* Mn2S2TeSe (Pm), 1 + 1 superlattice: rev-vdW-DF2 average distance from Se to its 3 nearest neighbors 2.451 Å, average distance from Te to its 3 nearest neighbors 2.668 Å